Simulation summary

Within HISS, a nitrogen dopant on an oxygen site in cuprite cuprous oxide (net spin 1 μB at charge 0 and 0 μB at charge -1) is found to have a mass-weighted atomic displacement between the relaxed 0 and -1 charge states of 2.90 amu^½ Å and a maximum ionic displacement between the 0 and -1 charge states of 0.17 Å.
Gallium on a lattice site complexed with an interstitial chromium atom in c-silicon (net spin 4 μB at charge +1 and 5 μB at charge 0) was studied in HSE06, where its mass-weighted atomic displacement between the relaxed +1 and 0 charge states equals 1.22 amu^½ Å and its maximum ionic displacement between the +1 and 0 charge states equals 0.08 Å.
An oxygen–zirconium divacancy in ordered Hf0.5Zr0.5O2 [Pc] (on the O site with 2 Hf + 1 Zr neighbours at a mean 2.11 Å, net spin 0 μB at charge +2 and 1 μB at charge +1, in a metastable form at charge +2) was studied in DD-r²SCAN, where its mass-weighted atomic displacement between the relaxed +2 and +1 charge states equals 6.92 amu^½ Å and its maximum ionic displacement between the +2 and +1 charge states equals 0.87 Å.
Within r2SCAN, interstitial Fe in alpha-Al2O3 [R-3c] (net spin 2 μB at charge +2 and 3 μB at charge +1, in a metastable form at charge +2) (remark: a lower electronic state was found) is found to have a mass-weighted atomic displacement between the relaxed +2 and +1 charge states of 1.27 amu^½ Å and a maximum ionic displacement between the +2 and +1 charge states of 0.14 Å.
A carbon dopant on an oxygen site complexed with a vacancy on the oxygen sublattice in monoclinic hafnium oxide [P2_1/c] (on the O site with 4 Hf neighbours at a mean 2.20 Å and the O site with 3 Hf neighbours at a mean 2.08 Å, net spin 0 μB at charge +2 and 1 μB at charge +1, in a metastable form at charge +2) was studied in r2SCAN (remark: one charge is never the lowest (negative U)), where its mass-weighted atomic displacement between the relaxed +2 and +1 charge states equals 5.59 amu^½ Å and its maximum ionic displacement between the +2 and +1 charge states equals 0.60 Å.
Tc on Zr's site in monoclinic ZrO2 [P21/c] (net spin 3 μB at charge 0 and 2 μB at charge -1) was studied in HSE06, where its mass-weighted atomic displacement between the relaxed 0 and -1 charge states equals 1.26 amu^½ Å and its maximum ionic displacement between the 0 and -1 charge states equals 0.13 Å.
Within HSE06, interstitial H in ZrSiO4 [I41/amd] (net spin 1 μB at charge 0 and 0 μB at charge -1, in a metastable form at charge 0) (remark: one charge is never the lowest (negative U)) is found to have a mass-weighted atomic displacement between the relaxed 0 and -1 charge states of 2.60 amu^½ Å and a maximum ionic displacement between the 0 and -1 charge states of 0.64 Å.
near-interface O interstitial in HfO2/Si(001) (0.6 Å into the Si from interface 2, the lower (001) face of Si against HfO2, bonded to 2 Si at charge +2, bonded to 2 Si at charge 0) was studied in HSE06 (remark: one site in one model; one charge is only metastable; this method missed its lab check; includes rebonding), where its ΔQ between the relaxed geometries of charge states +1 and 0 equals 16.0 amu^½ Å.
Sb on Si's site in Si2N2O [Cmc21] (net spin 1 μB at charge -2 and 0 μB at charge -3, in a metastable form at charge -2) was studied in DD-r²SCAN (remark: one charge is never the lowest (negative U); the same atoms are lower as another defect), where its mass-weighted atomic displacement between the relaxed -2 and -3 charge states equals 3.18 amu^½ Å and its maximum ionic displacement between the -2 and -3 charge states equals 0.49 Å.
Within HISS, a magnesium dopant on a silicon site complexed with a titanium dopant on a silicon site in β-silicon nitride (net spin 1 μB at charge -1 and 0 μB at charge -2) is found to have a mass-weighted atomic displacement between the relaxed -1 and -2 charge states of 1.11 amu^½ Å and a maximum ionic displacement between the -1 and -2 charge states of 0.10 Å.
Within DD-r²SCAN, a titanium dopant on a germanium site in hexagonal germanium dioxide (net spin 1 μB at charge +1 and 0 μB at charge 0) (remark: the same atoms are lower as another defect) is found to have a mass-weighted atomic displacement between the relaxed +1 and 0 charge states of 2.67 amu^½ Å and a maximum ionic displacement between the +1 and 0 charge states of 0.19 Å.
H interstitial near the interface between Al2O3 and As-terminated GaAs(001) (7.3 Å into the GaAs from interface 2, the lower As-terminated (001) face of GaAs against Al2O3, bonded to 1 As + 1 Ga at charge +1, bonded to 1 Ga at charge -1) was studied in HSE06 (remark: one site in one model; a metastable level; its depth differs with its charge; this method missed its lab check; includes rebonding), where its ΔQ between the relaxed geometries of charge states 0 and -1 equals 10.5 amu^½ Å.
Interstitial C in C [Fd-3m] (net spin 1 μB at charge -1 and 0 μB at charge -2, in a metastable form at charge -1) was studied in HSE06, where its mass-weighted atomic displacement between the relaxed -1 and -2 charge states equals 0.28 amu^½ Å and its maximum ionic displacement between the -1 and -2 charge states equals 0.03 Å.
Within HISS, C on O's site next to interstitial K in alpha-quartz SiO2 [P3221] (net spin 1 μB at charge 0 and 0 μB at charge -1) is found to have a mass-weighted atomic displacement between the relaxed 0 and -1 charge states of 1.62 amu^½ Å and a maximum ionic displacement between the 0 and -1 charge states of 0.09 Å.
interstitial oxygen near the interface between amorphous Al2O3 and bixbyite In2O3(001) (5.0 Å into the amorphous Al2O3 from interface 1, bonded to 2 Al + 1 O at charge 0, bonded to 3 Al at charge -2) was studied in HSE06 (remark: one site in one model; a metastable level; its depth differs with its charge; this method missed its lab check; includes rebonding), where its ΔQ between the relaxed geometries of charge states -1 and -2 equals 19.4 amu^½ Å.
Within HSE06, an interstitial nitrogen atom in 3C-silicon carbide [F-43m] (net spin 1 μB at charge +2 and 0 μB at charge +1) (remark: the spin is unsure) is found to have a mass-weighted atomic displacement between the relaxed +2 and +1 charge states of 1.04 amu^½ Å and a maximum ionic displacement between the +2 and +1 charge states of 0.09 Å.